hexagonal Zr₅Sn₃N (P6₃/mcm), (10-11) surface plane, top layer a half layer of ZrSn, then ZrSn and Zr by r²SCAN -> surface energy 1.64 J/m^2
tetragonal SmTe₂ (P4/nmm), (001) surface plane, top layer Te, then Sm by r2SCAN+rVV10 -> surface energy 0.57 J/m^2
Sr2H3I (P-3m1), (10-10) surface, ending in half a plane of HI over SrH by r²SCAN -> surface energy 0.49 J/m^2
TaW (Pm-3m), (100) surface, ending in half a plane of Ta over W by r²SCAN -> surface energy 3.86 J/m^2
hexagonal TiAs (P6₃/mmc), (10-11) surface plane, top layer a half layer of As, then As and Ti by r²SCAN -> surface energy 1.38 J/m^2
orthorhombic Mo₃CoB₃ (Cmcm), (130) surface plane, top layer 2 B, then Mo₂B by r²SCAN -> surface energy 3.12 J/m^2
Ba2Cd(BO3)2 (C2/m), (20-1) surface, ending in O over B by r²SCAN -> surface energy 0.82 J/m^2
rock-salt SrS (Fm-3m), (210) surface, ending in SrS over SrS by r2SCAN+rVV10 -> surface energy 0.85 J/m^2
orthorhombic Ba₇Ga₄Sb₉ (Pmmn), (001) surface plane, top layer Sb, then Ba, Ba₂Sb₄, 2 Ga and 2 Ga by r2SCAN+rVV10 -> surface energy 0.55 J/m^2
bcc Na, (100) surface plane, top layer Na, then Na by r²SCAN -> surface energy 0.24 J/m^2; vs observed: Na (Im-3m): mean surface energy = 0.28 J/m²
LaY7O12 (C2/c), (011) surface, ending in 3 O over 6 O by r²SCAN -> surface energy 1.00 J/m^2
orthorhombic LiO₃ (Imm2), (110) surface plane, top layer O, then LiO by r²SCAN -> surface energy 0.20 J/m^2
ZrMnP (Pnma), (100) surface, ending in Zr over Mn by r²SCAN -> surface energy 2.31 J/m^2
K4Ru(NO2)6 (R-3), (10-11) surface, ending in O over KO by r²SCAN -> surface energy 0.18 J/m^2
monoclinic BaMnFeF₇ (P2₁/c), (010) surface plane, top layer F, then F and Mn by r2SCAN+U -> surface energy 0.64 J/m^2
orthorhombic Ho(TeO₃)Cl (Pnma), (001) surface plane, top layer Cl, then O by r²SCAN -> surface energy 0.74 J/m^2